{"formula": "tetragonal TiHf4N5", "sg": "I4/m", "xc": "r2SCAN", "plasma frequency [eV]": 7.17, "rms Fermi velocity [×10⁵ m/s]": 8.65, "resistivity times mean free path [×10⁻¹⁶ Ω m²]": 8.73, "lowest plasma frequency [eV]": 6.50, "highest plasma frequency [eV]": 8.35, "resistivity times mean free path along best axis [×10⁻¹⁶ Ω m²]": 6.54}
{"formula": "tetragonal AlPd4V", "sg": "P4/mmm", "xc": "r2SCAN", "electrons per atom (filled shells, V 3d)": 3.7, "band centre from the Fermi level (filled shells, V 3d) [eV]": -1.73, "electrons per atom (filled shells, Pd 4d)": 9.3, "band centre from the Fermi level (filled shells, Pd 4d) [eV]": -3.27, "electrons per atom (filled shells, Al 3p)": 2.1, "band centre from the Fermi level (filled shells, Al 3p) [eV]": -4.46}
{"formula": "tetragonal Na2CsSbO4", "sg": "I-42m", "xc": "r2SCAN shifted to the HSE06 gap", "refractive index at long wavelengths": 1.68, "electronic permittivity": 2.84, "refractive index at 589 nm": 1.71, "birefringence at long wavelengths": 0.010, "birefringence at 589 nm": 0.011, "Abbe number": 32}
{"formula": "ThPuP2", "sg": "R-3m", "xc": "r2SCAN", "sunlight absorbed by an opaque piece [%]": 56, "daylight through a 10 nm film [%]": 46, "width of hyperbolic range [eV]": 0.00, "mean interband ε2 from 800 to 2500 nm": 29}
{"formula": "monoclinic Ga2Pt2Ni3", "sg": "C2/m", "xc": "r2SCAN", "states at the Fermi level [per eV per atom]": 0.62}
{"formula": "SrAl2Ge2", "sg": "I4/mmm", "xc": "r2SCAN", "electrons per atom (filled shells, Al 3p)": 1.9, "band centre from the Fermi level (filled shells, Al 3p) [eV]": -5.18, "electrons per atom (filled shells, Ge 4s)": 1.5, "band centre from the Fermi level (filled shells, Ge 4s) [eV]": -8.27, "electrons per atom (filled shells, Ge 4p)": 3.4, "band centre from the Fermi level (filled shells, Ge 4p) [eV]": -2.91}
{"formula": "Cu2Ga2TeSe3", "sg": "C2", "xc": "r2SCAN", "bulk over shear modulus": 2.10, "longitudinal sound speed [km/s]": 4.33, "transverse sound speed [km/s]": 2.34, "mean sound speed [km/s]": 2.61, "Debye temperature [K]": 273, "minimum lattice thermal conductivity [W/(m K)]": 0.62}
{"formula": "hexagonal Sn3Y2La3", "sg": "P63/mcm", "xc": "r2SCAN", "volume [Å³/atom]": 32}
{"formula": "La4GeSb2Te", "sg": "P2/m", "xc": "r2SCAN+rVV10", "mean Bader basin volume (La) [Å³]": 24.5, "mean Bader basin volume (Ge) [Å³]": 39.5, "mean Bader basin volume (Sb) [Å³]": 44.2, "mean Bader basin volume (Te) [Å³]": 42.5}
{"formula": "orthorhombic Zn5Sr2Si", "sg": "Cmcm", "xc": "r2SCAN", "mean Bader basin volume (Sr) [Å³]": 18.8, "mean Bader basin volume (Zn) [Å³]": 20.0, "mean Bader basin volume (Si) [Å³]": 30.1}
{"formula": "rhombohedral Zr4CN3", "sg": "R-3m", "xc": "r2SCAN", "bulk modulus [GPa]": 253}
{"formula": "Zn3TeO6", "sg": "P21/c", "xc": "HSE06", "computed band gap [eV]": 3.2}
{"formula": "half-Heusler SnNiZr", "sg": "F-43m", "xc": "r2SCAN", "mean Bader basin volume (Zr) [Å³]": 15.1, "mean Bader basin volume (Ni) [Å³]": 17.4, "mean Bader basin volume (Sn) [Å³]": 24.7}
{"formula": "monoclinic Sn3GaPt2Sr2", "sg": "Cm", "xc": "r2SCAN", "reflectance (450 nm) [%]": 46, "reflectance (550 nm) [%]": 46, "reflectance (633 nm) [%]": 47, "reflectance (650 nm) [%]": 47}
{"formula": "Cs2LiAu3F12", "sg": "R-3", "xc": "r2SCAN", "volume [Å³/atom]": 17}
{"formula": "orthorhombic Rb3CsSe2", "sg": "Pmc21", "xc": "r2SCAN+rVV10", "mean electron mass [m_e]": 0.29}
{"formula": "Hf2TiPd", "sg": "P4/mmm", "xc": "r2SCAN", "log moment slope with log volume": 2.10, "hydrostatic bulk modulus [GPa]": 125}
{"formula": "orthorhombic V2B3", "sg": "Cmcm", "xc": "r2SCAN", "elastic constant (C11) [GPa]": 521, "elastic constant (C12) [GPa]": 135, "elastic constant (C13) [GPa]": 142, "elastic constant (C22) [GPa]": 690, "elastic constant (C23) [GPa]": 109, "elastic constant (C33) [GPa]": 678}
{"formula": "FrCuThS3", "sg": "Cmcm", "xc": "r2SCAN+rVV10", "mean Bader basin volume (Fr) [Å³]": 40.9, "mean Bader basin volume (Cu) [Å³]": 14.1, "mean Bader basin volume (Th) [Å³]": 20.4, "mean Bader basin volume (S) [Å³]": 30.9}
{"formula": "tetragonal Sn6Ru4Ba", "sg": "I-42m", "xc": "r2SCAN", "bulk modulus [GPa]": 113}
{"formula": "cubic CuNi6Sc12", "sg": "Im-3", "xc": "r2SCAN", "nearest neighbours (Ni–Ni) [Å]": 2.35, "nearest neighbours (Sc–Ni) [Å]": 2.45, "nearest neighbours (Sc–Cu) [Å]": 3.11}
{"formula": "monoclinic RhHg2AgF8", "sg": "P2/m", "xc": "r2SCAN+rVV10", "distance to the next valence band [eV]": 0.12}
{"formula": "Ca2PO3N", "sg": "Pnma", "xc": "r2SCAN shifted to the HSE06 gap", "refractive index at 589 nm (along a)": 1.87, "refractive index at 589 nm (along b)": 1.82, "refractive index at 589 nm (along c)": 1.85}
{"formula": "LiTlHPO3", "sg": "C2", "xc": "r2SCAN+rVV10", "hole density of states mass [m_e]": 6.8, "effective density of valence states at 300 K [per cm³]": 4.4e+20, "distance to the next valence band [eV]": 0.11}
{"formula": "tetragonal Cu3K4F10", "sg": "I4/mmm", "xc": "r2SCAN", "net moment [μB/atom]": 0.2}
{"formula": "tetragonal InRh2NiC", "sg": "P4/mmm", "xc": "r2SCAN", "elastic constant (C11) [GPa]": 362, "elastic constant (C12) [GPa]": 171, "elastic constant (C13) [GPa]": 160, "elastic constant (C33) [GPa]": 310, "elastic constant (C44) [GPa]": 39.8, "elastic constant (C66) [GPa]": 81.3}
{"formula": "BaIn4Ga", "sg": "Cmcm", "xc": "r2SCAN", "nearest neighbours (In–Ga) [Å]": 2.80, "nearest neighbours (In–In) [Å]": 2.97, "nearest neighbours (Ba–In) [Å]": 3.41}
{"formula": "tetragonal Bi2CdEuRb2", "sg": "P-4m2", "xc": "r2SCAN+rVV10 shifted to the HSE06 gap", "computed onset above band gap [eV]": 0.07, "onset of direct absorption at 10 per μm [eV]": 1.04, "direct absorption at 589 nm [per μm]": 10, "efficiency of an ideal solar cell 0.5 μm thick by direct absorption [%]": 22.2}
{"formula": "orthorhombic Zn3YCa", "sg": "Cmcm", "xc": "r2SCAN", "interband ε2 (3 eV)": 3.9, "interband ε2 (5 eV)": 6.7}
{"formula": "Ca2GeO4", "sg": "P21/c", "xc": "r2SCAN", "energy above hull [meV/atom]": 42, "cohesive energy [eV/atom]": 5.53, "density [g/cm³]": 3.94, "experiment": "Ca2GeO4 (γ, olivine type, Pnma): density = 3.53 g/cm³"}
{"formula": "tetragonal CeLiSbO", "sg": "P4/nmm", "xc": "r2SCAN", "volume [Å³/atom]": 20}
{"formula": "Lu2Ni12As7", "sg": "P-6", "xc": "r2SCAN", "elastic constant (C11) [GPa]": 242, "elastic constant (C12) [GPa]": 134, "elastic constant (C13) [GPa]": 122, "elastic constant (C33) [GPa]": 230, "elastic constant (C44) [GPa]": 45.9}